Calculated properties

With rev-vdW-DF2, we obtain for MoCl5* dissociation to MoCl4* + Cl* on H/Mo(321) with 10.8 H atoms/nm² (lateral cell area: 1.11 nm²) (remark: this method missed its lab check on clean surfaces' barriers; the saddle has no imaginary mode on a rigid slab; the layer rearranges into a higher form than its reference, and a lower one may exist; the clean surface was searched harder than the layer; the clean surface's value is doubtful; further bonds break past the saddle) an energy of the transition state less that on the clean surface, both relative to the gas of 1.85 eV.

Calculations on the bond scission (CH3)2NNH2(a) → CH3N(CH2)NH2(a) + H(a) on Ru(0001) with an ethylbenzene adlayer of 1.3 molecules/nm² (1.59 nm² cell, PhEt: ethylbenzene) with optB88-vdW//rev-vdW-DF2 (remark: the same calculation in rev-vdW-DF2 missed its lab check on clean surfaces' barriers; the clean surface's cell may differ in width) yield an energy of the transition state less that on the clean surface, both relative to the gas of 0.51 eV.

Calculations on the reaction Rh(acac)(cod)* + O* → Rh(CH3C(O)CHC(CH2)O)(cod)* + OH* on Rh(211) precovered with 7.9 O per nm² (1.78 nm² cell, acac: acetylacetonate, cod: 1,5-cyclooctadiene) with optB88-vdW//rev-vdW-DF2 (remark: the same calculation in rev-vdW-DF2 missed its lab check on clean surfaces' barriers; the barrier may be too high, as the path starts above the reactants' lowest state; the layer rearranges into a higher form than its reference, and a lower one may exist; the clean surface was searched harder than the layer; it binds differently on the clean surface; the clean surface's cell may differ in width) yield an energy of the transition state less that on the clean surface, both relative to the gas of 3.18 eV.

With r²SCAN+rVV10//rev-vdW-DF2, we obtain for the reaction Ti(N(CH3)2)3(Cp)* → Ti(CH3NCH2)(N(CH3)2)2(Cp)* + H* on Si-terminated C54-TiSi2(111) precovered with 17.6 Ti per nm² (1.82 nm² cell) (remark: the same calculation in rev-vdW-DF2 missed its lab check on clean surfaces' barriers; the program warned about an electronic state; it binds differently on the clean surface) an energy of the transition state less that on the clean surface, both relative to the gas of -3.08 eV.

Calculations on the reaction NbH3Cp2* → NbH2Cp2* + H* on Si-terminated NbSi2(10-12) precovered with 4.9 I per nm² (lateral cell area: 2.05 nm²) with rev-vdW-DF2 (remark: this method missed its lab check on clean surfaces' barriers; the surface itself rearranges; it binds differently on the clean surface) yield an energy of the transition state less that on the clean surface, both relative to the gas of 0.87 eV.

Calculations on the reaction Cu(acac)2* + H* → Cu(acac)* + Hacac* on Al-terminated θ-CuAl2(001) precovered with 16.4 H per nm² (1.83 nm² cell, Hacac: acetylacetone (enol), acac: acetylacetonate) with RPBE//rev-vdW-DF2 (remark: the surface itself rearranges; the layer rearranges into a higher form than its reference, and a lower one may exist; may include a further rebuilding of the surface; the clean surface was searched harder than the layer; only an estimate, as no saddle converged; it binds differently on the clean surface; the clean surface's cell may differ in width; further bonds break past the saddle) yield an energy of the transition state less that on the clean surface, both relative to the gas of 0.93 eV.

Calculations on CH3CH2I* → CH3CHI* + H* on acac-precovered Ir(111) (3.1 acac/nm²) (1.61 nm² cell, acac: acetylacetonate) with optB88-vdW//rev-vdW-DF2 (remark: the same calculation in rev-vdW-DF2 missed its lab check on clean surfaces' barriers; the layer has a lower arrangement that the search missed; the layer rearranges into a higher form than its reference, and a lower one may exist; the search may have missed a lower arrangement of the layer; it binds differently on the clean surface; the clean surface's cell may differ in width) yield an energy of the transition state less that on the clean surface, both relative to the gas of 1.98 eV.

Calculations on the reaction HF* → F* + H* on Ru/Si-terminated CsCl-type RuSi(110) precovered with 14.4 F per nm² (lateral cell area: 0.97 nm²) with RPBE//rev-vdW-DF2 (remark: the layer has a lower arrangement that the search missed; the surface itself rearranges; counts from the reactant's rearranged layer; the search may have missed a lower arrangement of the layer; may include a further rebuilding of the surface; the layer is metastable; it binds differently on the clean surface) yield an energy of the transition state less that on the clean surface, both relative to the gas of 1.10 eV.